We ran DFT (r2SCAN) on plutonium(III) oxysulfide (Pu2O2S) in P-3m1, trigonal (remark: doubtful) and found that its theoretical band gap is 0.00 eV. When the tantalum vanadium oxide TaVO4 in Pmc21, orthorhombic is calculated with r2SCAN-L, the largest spin moment on one atom is 1.795 μB. When selenium monosulfide (SeS) in C2, monoclinic is calculated with rev-vdW-DF2, the theoretical smallest direct gap is 1.544 eV. When Fe2AsI in R3m, rhombohedral (on the lattice of Fe2AsBr) is calculated with DFT (PBEsol), the theoretical band gap is 0.00 eV. When the copper titanium oxide Cu2Ti3O8 in C2/m, monoclinic is calculated with hybrid DFT (HSE06) (remark: doubtful: it includes the strain energy of another functional's geometry), the energy of formation is -2.41 eV/atom. When the magnesium zirconium titanium oxide Mg2ZrTiO6 in R3, rhombohedral is calculated with HSEsol, the onset of strong absorption (10 per μm) is 5.393 eV, the reflectance at 589 nm is 11.80 %, the refractive index at 589 nm is 2.047, the extinction coefficient at 589 nm is 0.000, the refractive index at 193 nm is 2.179 and the extinction coefficient at 193 nm is 0.850. When WAl2OF5 in I4mm, tetragonal is calculated with SOGGA11 (remark: doubtful: the average over energy may be far from the value at the Fermi level itself, and can even change the other way), the density of states within about 0.2 eV of the Fermi level is 0.597 states/eV per atom. When WOBr2I2 in P-1, triclinic (P-1 order with 71% unlike pairs) is calculated with rev-vdW-DF2, the energy relative to the C2/m order is 5.483 meV/atom.